DFT results

* Hf2MoIn (P4/mmm), at a pressure of 6 GPa: r²SCAN relative volume change -4.140 %
* ordered AlP0.8As0.2 (I-4m2), at a pressure of 3 GPa: r²SCAN relative volume change -3.140 %
* ordered Mg0.8Zn0.2Se (R3m), at a pressure of 6 GPa: r²SCAN relative volume change -9.054 %
* ordered In0.5Ga0.5S0.75Se0.25 (P3m1), at a pressure of 1.5 GPa: HSE06+D3 relative volume change -5.086 %